Compound & Space group & Case & Functional & Remark & Result \\
\hline
GaBP2 & P3m1, No. 156 & -0.8% biaxial strain in the (0001) plane & PET-OMat-S (machine-learned potential) & - & volume 15.8 Å³ per atom \\
SrCaZr2O6 & P4/mmm, No. 123 & - & PBEsol & without LO-TO splitting & top optical phonon 803 cm⁻¹ \\
RuW2NbO8 & Cmmm, No. 65 & +4.5% uniaxial strain along [001] & PBEsol & - & volume 11.2 Å³ per atom \\
CrTaSe4 & - & 2D form, +1.6% uniaxial strain along a shortest lattice vector, other dimensions held & PBEsol & - & work function 5.07 eV \\